DFT-PBEsol gives MnS (Cmc2<sub>1</sub>) (uniaxial strain ε = +1.5% along [100]) a maximum distance from S to its first-shell neighbors of 2.337 Å and a mean strain normal to the load axis of -0.529 %.